{"formula": "Fe7InN2", "sg": "Fm-3m", "case": "O substituting for N, 1 in 8", "xc": "DFT-PBEsol", "energy of substitution [eV]": -0.4}
{"formula": "Pd1 Se3 Sn1", "sg": "C2/m, monoclinic", "case": "Ga(Pd) center, 1 in 6", "xc": "DFT (LDA)", "remark": "doubtful: it includes the strain energy of another functional's geometry", "energy of substitution [eV]": 0.0}
{"formula": "L10 AuCu", "case": "Mo(Cu) center, 1 in 16", "xc": "DFT-r2SCAN", "energy of substitution [eV]": 2.0}
{"formula": "H4 Na2 Ni1 O10 Se2", "sg": "P-1, triclinic", "case": "Nb(Se) center, 1 in 4", "xc": "r2SCAN+rVV10", "remark": "doubtful: it includes the strain energy of another functional's geometry", "energy of substitution [eV]": -5.3}
{"formula": "Al3 Cu2", "sg": "P-3m1, trigonal", "case": "vanadium atom occupying an Al lattice site (11-fold site), 1 in 18", "xc": "DFT-PBEsol", "remark": "doubtful", "energy of substitution [eV]": 0.8}
{"formula": "Sb2Se2Te", "sg": "R-3m", "case": "As substituting for Se, 1 in 14", "xc": "r2SCAN+D3(BJ)", "energy of substitution [eV]": 0.9}
{"formula": "RbKAuP", "sg": "Ama2", "case": "S substituting for P, 1 in 8", "xc": "r2SCAN+rVV10", "remark": "doubtful: it includes the strain energy of another functional's geometry", "energy of substitution [eV]": -0.2}
{"formula": "Ag2Ga2S3Te", "sg": "C2", "case": "Pb substituting for Ga, 1 in 8", "xc": "DFT-PBEsol", "energy of substitution [eV]": 1.6}
{"formula": "C4 Ta1 Ti4 V3", "sg": "R3m, rhombohedral", "case": "Mg(Ti) center (site 2 of 2), 1 in 8", "xc": "OFR2", "remark": "doubtful: it includes the strain energy of another functional's geometry", "energy of substitution [eV]": 1.8}
{"formula": "Ag5 Mg5 Zn2", "sg": "C2/m, monoclinic", "case": "Sn(Zn) center, 1 in 6", "xc": "SevenNet-0 (machine-learned potential)", "energy of substitution [eV]": -0.1}
{"formula": "La6Ir2CoAu", "sg": "R3", "case": "Li substituting for Au, 1 in 4", "xc": "DFT-r2SCAN", "energy of substitution [eV]": 1.8}
{"formula": "Pt3B2", "sg": "R-3c", "case": "C substituting for B, 1 in 16", "xc": "PET-OMAD-S (machine-learned potential)", "energy of substitution [eV]": 2.9}
{"formula": "Al1 Cu4 In3 Se8", "sg": "P1, triclinic", "case": "Ge(In) center (site 3 of 3), 1 in 6", "xc": "MACE-MPA-0 (machine-learned potential)", "energy of substitution [eV]": 1.1}
{"formula": "O3 Te1", "sg": "R-3c, rhombohedral", "case": "W(Te) center, 1 in 8", "xc": "DFT (LDA)", "energy of substitution [eV]": -4.8}
{"formula": "Ag4 Bi1 Sb3 Sr2", "sg": "C222, orthorhombic", "case": "Si(Sb) center (4-fold site), 1 in 9", "xc": "optB88-vdW", "remark": "doubtful: it includes the strain energy of another functional's geometry", "energy of substitution [eV]": 0.7}
{"formula": "Bi2 Ga2 Sb2 Te9", "case": "Ge(Sb) center in a sheet, 1 in 4", "xc": "PET-MAD-S 1.6 (machine-learned potential)", "energy of substitution [eV]": 0.7}
{"formula": "Au1 Rh1 Sn2", "sg": "P-3m1, trigonal", "case": "Fe(Rh) center, 1 in 9", "xc": "DFT-r2SCAN", "energy of substitution [eV]": 1.5}
{"formula": "Pd2 Sc3 Zn7", "sg": "C2/m, monoclinic", "case": "Cd(Pd) center, 1 in 6", "xc": "DFT-HSE06", "energy of substitution [eV]": 1.1}
{"formula": "Ba1 S1 Se2", "sg": "P-42_1m, tetragonal", "case": "Ca(Ba) center, 1 in 8", "xc": "DFT-r2SCAN", "energy of substitution [eV]": 1.0}
{"formula": "Co1 Ge2 In3 Sc3", "sg": "P31m, trigonal", "case": "As(Ge) center, 1 in 6", "xc": "r2SCAN+SOC", "remark": "doubtful: it includes the strain energy of another functional's geometry", "energy of substitution [eV]": -0.2}
{"formula": "lautite (CuAsS)", "case": "Pb(As) center, 1 in 16", "xc": "TM", "remark": "doubtful: it includes the strain energy of another functional's geometry", "energy of substitution [eV]": 0.2}
{"formula": "Mo1 N1 Ta1", "sg": "P4/nmm, tetragonal", "case": "Sb(Ta) center, 1 in 8", "xc": "DFT-PBEsol", "energy of substitution [eV]": 4.9}
{"formula": "laitakarite (Bi4Se3)", "case": "Sc(Bi) center (6-fold site), 1 in 16", "xc": "SCAN+rVV10", "energy of substitution [eV]": -3.5}
{"formula": "La2Ga2Sn", "sg": "P4/mbm", "case": "Cd substituting for Sn, 1 in 6", "xc": "DFT-r2SCAN", "energy of substitution [eV]": 0.6}
{"formula": "Ba1 La1 Si2 Zn2", "sg": "P-3m1, trigonal", "case": "Ga(Zn) center, 1 in 8", "xc": "vdW-DF2", "remark": "doubtful: it includes the strain energy of another functional's geometry", "energy of substitution [eV]": 0.0}
{"formula": "Pt1 V7", "sg": "I4/mmm, tetragonal", "case": "W(V) center (next to 4 Pt and 10 V), 1 in 28", "xc": "DFT-HSE06", "energy of substitution [eV]": 0.2}
{"formula": "B2 Hf2 Mn1", "sg": "P4/mbm, tetragonal", "case": "Cu(Mn) center, 1 in 6", "xc": "PET-OMat-S (machine-learned potential)", "energy of substitution [eV]": 0.4}
{"formula": "Br5 Cs2 S1 W1", "sg": "I4mm, tetragonal", "case": "N(S) center, 1 in 4", "xc": "PET-MAD-S 1.6 (machine-learned potential)", "energy of substitution [eV]": 0.4}
{"formula": "Cu3SbS4", "sg": "Pmn21", "case": "Te substituting for S (site 3 of 3), 1 in 16", "xc": "r2SCAN+D4+SOC", "remark": "doubtful: it includes the strain energy of another functional's geometry", "energy of substitution [eV]": 0.9}
{"formula": "As3 In1 Pd4 Sr2", "sg": "C222, orthorhombic", "case": "Cd(Pd) center (site 1 of 3), 1 in 12", "xc": "DFT-r2SCAN", "energy of substitution [eV]": 0.5}
{"formula": "Ga1 Ir1 Sc1", "sg": "Pnma, orthorhombic", "case": "Zn(Ga) center, 1 in 8", "xc": "DFT (LDA)", "remark": "doubtful: it includes the strain energy of another functional's geometry", "energy of substitution [eV]": 0.7}
{"formula": "B1 Ba1 Se4 Y1", "sg": "P2_1/m, monoclinic", "case": "La(Ba) center, 1 in 8", "xc": "DFT (LDA)", "remark": "doubtful: it includes the strain energy of another functional's geometry", "energy of substitution [eV]": 1.0}